Computed values

| compound | space group | theory | result |
|---|---|---|---|
| Mn4Zn5 | I4/mmm | r2SCAN | electric field gradient (EFG) V_zz at manganese nuclei 1.47 ×10²¹ V/m²; electric field gradient asymmetry η at the manganese nucleus 0.37; Mn quadrupolar coupling constant C_Q (absolute value) 11.8 MHz; max. NQR freq. (Mn) 3.44 MHz |
| LaNiAs2 | Cmcm | r2SCAN | electric field gradient (EFG) V_zz at lanthanum nuclei 5.18 ×10²¹ V/m²; electric field gradient asymmetry η at the lanthanum nucleus 0.33; La quadrupolar coupling constant C_Q (absolute value) 25.8 MHz; max. NQR freq. (La) 5.46 MHz; electric field gradient (EFG) V_zz at nickel nuclei 2.22 ×10²¹ V/m²; electric field gradient asymmetry η at the nickel nucleus 0.35 |